Computed values

According to optB88-vdW//rev-vdW-DF2, the reaction Al(CH3CH(CH2)CH3)2(iPr-amd)* → Al(CH3CH(CH2)CH3)(iPr-amd)* + CH3CH(CH2)CH3* on Al/Ni-terminated NiAl(110) (iPr-amd: N,N'-diisopropylacetamidinate) (remark: this method puts whole depositions too far uphill) has a ΔE_rxn (species adsorbed separately) of -0.27 eV.